{"formula": "calcium gold silicide (Ca3Au4Si2)", "sg": "#12", "xc": "r2SCAN", "single-crystal elastic constant C46 [GPa]": 1.0}
{"formula": "B2 MgLu", "sg": "#221", "xc": "r2SCAN", "remark": "metallic, and in good metals electrons carry most of the heat", "B/G": 1.60, "compressional wave velocity [km/s]": 3.69, "speed of sound (transverse waves) [km/s]": 2.15, "average sound velocity [km/s]": 2.39, "Debye temperature (Θ_D) [K]": 241, "κ_ph,min [W m⁻¹ K⁻¹]": 0.51}
{"formula": "ytterbium platinum silicide (YbPt2Si)", "sg": "#62", "xc": "r2SCAN", "imaginary part of the interband dielectric function at 3 eV": 13, "imaginary part of the interband dielectric function at 5 eV": 6.6}
{"formula": "La2GeRuO8", "sg": "#5", "xc": "r²SCAN shifted to the HSE06 gap", "index of refraction along b at a wavelength of 589 nm": 2.31, "589 nm refractive index for polarization 57° off the c-axis": 2.58, "refractive index at 589 nm in a direction 17° from the a axis": 2.70}
{"formula": "Ca-Mg-Pd compound CaMg8Pd4", "sg": "#139", "xc": "r2SCAN", "formation energy from the elements [eV per atom]": -0.48}
{"formula": "WCs2Cl4F2", "sg": "#12", "xc": "HSE06", "calculated minimum direct band gap [eV]": 1.87}
{"formula": "Ti-Ir-Ga compound Ti4Ir5Ga", "sg": "#123", "xc": "r2SCAN", "remark": "metallic, and in good metals electrons carry most of the heat", "B/G": 2.51, "compressional wave velocity [km/s]": 5.20, "speed of sound (transverse waves) [km/s]": 2.65, "average sound velocity [km/s]": 2.97, "Debye temperature (Θ_D) [K]": 362, "κ_ph,min [W m⁻¹ K⁻¹]": 0.98}
{"formula": "Hf-In-Sn compound Hf6InSn", "sg": "#123", "xc": "r2SCAN", "hyperbolic bandwidth [eV]": 0.00, "interband ε_2 averaged over 800–2500 nm": 48}
{"formula": "KLuW2O8", "sg": "C2/c", "xc": "r2SCAN", "n(K 3p) per atom summed over filled states": 6.0, "occupied K 3p band centre relative to the VBM [eV]": -10.88, "n(Lu 5d) per atom summed over filled states": 1.1, "occupied Lu 5d band centre relative to the VBM [eV]": -2.73, "n(Lu 4f) per atom summed over filled states": 14, "occupied Lu 4f band centre relative to the VBM [eV]": -1.45}
{"formula": "La-Sc-Mg-Pd compound LaSc2MgPd4", "sg": "#166", "xc": "r2SCAN", "n(La 5d) per atom summed over filled states": 2.1, "occupied La 5d band center relative to the Fermi level [eV]": -2.01, "n(La 4f) per atom summed over filled states": 0.2, "occupied La 4f band center relative to the Fermi level [eV]": -1.97, "n(Sc 3d) per atom summed over filled states": 1.7, "occupied Sc 3d band center relative to the Fermi level [eV]": -2.39}
{"formula": "Ca-Pd-Cu compound CaPd6Cu6", "sg": "#71", "xc": "r2SCAN", "cell volume per atom [Å³ per atom]": 14.2}
{"formula": "C5H9LuN2O8", "sg": "#20", "xc": "r²SCAN+rVV10", "single-crystal elastic constant C44 [GPa]": 19.7, "single-crystal elastic constant C55 [GPa]": 20.4, "single-crystal elastic constant C66 [GPa]": 11.6}
{"formula": "RbGa3", "sg": "I-4m2", "xc": "r2SCAN", "average Bader volume of Rb [Å3]": 26.9, "average Bader volume of Ga [Å3]": 24.0}
{"formula": "FeSnF6", "sg": "P-1", "xc": "r²SCAN+U", "B/G": 1.13, "compressional wave velocity [km/s]": 3.38, "speed of sound (transverse waves) [km/s]": 2.16, "average sound velocity [km/s]": 2.37, "Debye temperature (Θ_D) [K]": 295, "κ_ph,min [W m⁻¹ K⁻¹]": 0.75}
{"formula": "PuNa2GeTe4", "sg": "#10", "xc": "r²SCAN+rVV10", "cell volume per atom [Å³ per atom]": 30.5}
{"formula": "PuNi3-type Ni3Y", "xc": "r2SCAN", "remark": "metallic, and in good metals electrons carry most of the heat", "B/G": 2.42, "compressional wave velocity [km/s]": 5.36, "speed of sound (transverse waves) [km/s]": 2.77, "average sound velocity [km/s]": 3.10, "Debye temperature (Θ_D) [K]": 381, "κ_ph,min [W m⁻¹ K⁻¹]": 1.0}